Calculated properties

Task: estimate the r2SCAN+rVV10 result for KAsF6 [R-3].
Answer: density ρ 3.59 g cm⁻³, formation energy ΔEcp relative to the most competing phases -254 meV atom⁻¹ and energy of cohesion 3.85 eV per atom

Task: estimate the DFT-r2SCAN result for Ac2RuZn [P4/mmm].
Answer: density ρ 9.36 g cm⁻³, energy of cohesion 3.80 eV per atom and total density of states (TDOS) at EF 0.772 per eV per atom